At the DFT (r2SCAN) level, the La2Cu5Ga3 (021) surface (Ibam) shows an E_vac − EF of 3.80 eV.
At the DFT (r2SCAN) level, the Ca3Ag2Al7 (10-11) surface (R-3m) shows an E_vac − EF of 3.06 eV.
At the DFT (r2SCAN) level, the (0001) surface of Nb2Ni3Ga (P63/mmc) shows an E_vac − EF of 4.20 eV.
According to DFT (r2SCAN), the Hf4C2O (201) surface (C2/m) has an E_vac − EF of 3.59 eV.
At the DFT (r2SCAN) level, the Nd3TiSb5 (10-10) surface (P63/mcm) shows an E_vac − EF of 3.52 eV.
At the DFT (r2SCAN) level, the (10-12) surface of Pt2Te (P63/mmc) shows an E_vac − EF of 4.51 eV.
At the DFT (r2SCAN) level, the (01-15) surface of Sc3N2 (R-3m) shows an E_vac − EF of 2.78 eV.
According to DFT (r2SCAN), the Fe4Ni (010) surface (Fmmm) has an E_vac − EF of 4.78 eV.
According to r²SCAN+rVV10, the Mg2Ni3P (20-25) surface (R-3m) (nonmagnetic calculation) has an E_vac − EF of 3.95 eV.
At the r²SCAN+rVV10 level, the (131) surface of ThWB4 (Cmmm) shows an E_vac − EF of 3.81 eV.
According to r²SCAN+rVV10, the Sc4N (110) surface (C2/c) has an E_vac − EF of 3.32 eV.
At the r²SCAN+rVV10 level, the CaZnGa2Ge (112) surface (I-4m2) shows an E_vac − EF of 3.95 eV.
At the DFT (r2SCAN) level, the NaPt2Zn4 (310) surface (P42/mnm) shows an E_vac − EF of 3.95 eV.
According to DFT (r2SCAN), the Nd2Ga2Sb (10-17) surface (R-3m) has an E_vac − EF of 3.78 eV.
According to DFT (r2SCAN), the YFe4Ge2 (130) surface (Pnnm) has an E_vac − EF of 4.11 eV.
According to DFT (r2SCAN), the CoIr (111) surface (I41/amd) has an E_vac − EF of 4.95 eV.
At the DFT (r2SCAN) level, the (10-11) surface of Sr2Rh3Cu (R-3m) shows an E_vac − EF of 2.40 eV.
According to r²SCAN+rVV10, the (210) surface of PtSbTe (P213) has an E_vac − EF of 4.67 eV.
According to DFT (r2SCAN), the Rh2HfAl (102) surface (I4/mmm) has an E_vac − EF of 3.89 eV.
According to DFT (r2SCAN), the Ba3Ag3Cd2 (021) surface (Cmcm) has an E_vac − EF of 2.50 eV.
According to DFT (r2SCAN), the Fe3Ir2 (110) surface (C2/m) has an E_vac − EF of 3.96 eV.
At the DFT (r2SCAN) level, the layered perovskite Sr2MoO4 (101) surface (I4/mmm) shows an E_vac − EF of 2.59 eV.
According to DFT (PBEsol), the Ti5Si4 (101) surface (Pnma) has an E_vac − EF of 4.13 eV.
According to DFT (r2SCAN), the FeNb3Se6 (0001) surface (P6322) has an E_vac − EF of 4.29 eV.